Computed values

Q: What does DFT (r2SCAN) give for the a-HfO2/CrHf interface (remark: a learned potential made the glass)?
A: The vacuum work function of the electrode cleaved from the insulator is 3.52 eV and the rigid work of separation is 3.28 J/m^2.

Task: estimate the r²SCAN+rVV10 result for Al (111)/NiSi2 (111).
Answer: work per unit area to separate the interface into two free surfaces 1.78 J/m^2, shortest interatomic distance across the interface 2.46 Å and ΔΦ (film relative to the substrate) -0.571 eV

Task: estimate the r²SCAN+rVV10 result for the Ag (111)/Sr-terminated orthorhombic perovskite-structured SrSnO3 (010) interface (remark: this method failed a lab check: a work of adhesion's change between two substrates).
Answer: reversible work per unit area to separate the interface into two free surfaces 0.700 J/m^2, W_ad (capped at 2γ_metal) 0.705 J/m^2 and Young contact angle θ_Y 116 °

Task: estimate the DFT (r2SCAN) result for the a-HfSiO4/OsZr interface (remark: a learned potential made the glass; this method failed a lab check: effective work function on HfO₂).
Answer: eWF 3.89 eV

Q: What does r²SCAN+rVV10 with HSE06 band edges give for a CaO2 (001)/HfGeO4 (112) stack, coincidence cell 2?
A: The barrier height for holes going from the film to the substrate is 0.0951 eV and the barrier height for electrons going from the substrate to the film is -1.04 eV.

Task: estimate the r²SCAN+rVV10 result for Ni(111) on TaN-ended TaN(10−11) (tungsten carbide structure).
Answer: reversible work per unit area to separate the interface into two free surfaces 3.77 J/m^2, W_ad (capped at 2γ_metal) 3.77 J/m^2, Young contact angle θ_Y 58.3 ° and equilibrium interfacial distance d_0 1.92 Å

Q: What does r²SCAN+rVV10 give for HgCdTe2 (100) [zincblende (110)]/rhombohedral Al2O3 (01-12)?
A: The work per unit area to separate the interface into two free surfaces is 0.532 J/m^2, the shortest interatomic distance across the interface is 2.39 Å and the dipole-induced potential shift at the interface is 0.0641 eV.

Q: What does r²SCAN+rVV10 with HSE06 band edges give for a CaO2H2 (0001)/TiO2 (100) [P42/mnm] stack?
A: The barrier height for holes going from the film to the substrate is 2.01 eV and the barrier height for electrons going from the substrate to the film is 4.78 eV.

Task: estimate the DFT (r2SCAN) result for Ni1 Os1 Y1 (Imma, orthorhombic).
Answer: volume per atom 16.6 A^3/atom

Task: estimate the r²SCAN+rVV10 result for Fm-3m Rh(100) on P4/mmm FeNi(001).
Answer: work per unit area to separate the interface into two free surfaces 5.25 J/m^2, shortest interatomic distance across the interface 2.31 Å and ΔΦ (film relative to the substrate) 0.344 eV

Task: estimate the r²SCAN+rVV10 result for Fm-3m TiN(100) on R-3m RbDyS2(10-14) (remark: this method failed a lab check: work of separation).
Answer: work per unit area to separate the interface into two free surfaces 0.733 J/m^2

Task: estimate the r²SCAN+rVV10 result for Fm-3m Xe(111) on R-3m KErTe2(0001).
Answer: work per unit area to separate the interface into two free surfaces 0.151 J/m^2, shortest interatomic distance across the interface 3.70 Å and dipole-induced potential shift at the interface 0.200 eV

Task: estimate the r²SCAN+rVV10 with HSE06 band edges result for CaI2 on CdI2.
Answer: barrier height for electrons going from the bottom layer to the top layer 1.11 eV

Task: estimate the r²SCAN+rVV10 result for a MoTe2/PtSe2 van der Waals heterostructure.
Answer: E_b 16.0 meV/Å², interlayer distance d 3.68 Å and interface dipole (ID) -0.162 eV

Task: estimate the r²SCAN+rVV10 with HSE06 band edges result for a NdMg2 (100)/OsP2 (101) stack (remark: this method failed a lab check: a barrier's change between two metals on one substrate; 4f levels left out).
Answer: E_c − E_F at the interface 0.814 eV and E_F − E_v at the interface 0.562 eV

Q: What does r²SCAN+rVV10 give for Ir (111)/Cs2ZrCl6 (111) (remark: this method failed a lab check: work of separation)?
A: The work per unit area to separate the interface into two free surfaces is 0.428 J/m^2.

Task: estimate the r²SCAN+rVV10 result for ZnO (10-10)/Mg2SiO4 (101).
Answer: work per unit area to separate the interface into two free surfaces 1.78 J/m^2, shortest interatomic distance across the interface 1.93 Å and dipole-induced potential shift at the interface 1.41 eV

Task: estimate the r²SCAN+rVV10, without spin-orbit coupling, over all directions result for ordered CdTe0.5Se0.5 (P-4m2, tetragonal).
Answer: electron effective mass 0.10 mₑ

Task: estimate the r²SCAN+rVV10 with HSE06 band edges result for an Ag2BaGeS4 (100)/AlInN2 (110) [wurtzite (10-10)] stack.
Answer: barrier height for holes going from the film to the substrate 1.31 eV and barrier height for electrons going from the substrate to the film 0.425 eV

Q: What does r²SCAN+rVV10 with HSE06 band edges give for F-43m BAs(100) on Fm-3m YN(100), fit 2?
A: The barrier height for holes going from the film to the substrate is 0.768 eV and the barrier height for electrons going from the substrate to the film is 1.46 eV.

Q: What does r²SCAN+rVV10 give for TaSi2 (10-10)/AlAs (110) (remark: this method failed a lab check: work of separation)?
A: The work per unit area to separate the interface into two free surfaces is 1.70 J/m^2.

Q: What does r²SCAN+rVV10 with HSE06 band edges give for an Ag (111)/RbNdO2 (10-14) stack (remark: this method failed a lab check: a barrier's change between two metals on one substrate; 4f levels left out)?
A: The E_c − E_F at the interface is 2.30 eV and the E_F − E_v at the interface is 2.48 eV.

Q: What does r²SCAN+rVV10 with HSE06 band edges give for a TiN (100)/TcP3 (100) stack (remark: this method failed a lab check: a barrier's change between two metals on one substrate)?
A: The E_c − E_F at the interface is 0.181 eV and the E_F − E_v at the interface is 0.769 eV.

Task: estimate the r²SCAN+rVV10 result for a PtTe2/WSSe van der Waals heterostructure.
Answer: E_b 15.7 meV/Å², interlayer distance d 3.69 Å and interface dipole (ID) 0.0359 eV